First-principles data

Formula	Symmetry	Case	measured	Theory	Result
orthorhombic Ag2CdGeSeTe3	Ama2, No. 40	-	-	DFT (PBEsol)	heat of formation -0.1 eV/atom
3C-Ag (311)	-	8.6 Å thick layer	Ag (Fm-3m): work function 4.7 eV (mean of literature values)	r2SCAN+SOC	E_vac − EF 4.2 eV